Formula; Space group; Functional; Remark; ΔE_mix vs. C2/m Pt2Ni3Si2 and C2/m Pt2Fe3Si2 [meV per atom]
Pt2FeNi2Si2; C2/m; r2SCAN+rVV10; doubtful: it includes the strain energy of another functional's geometry; 23.82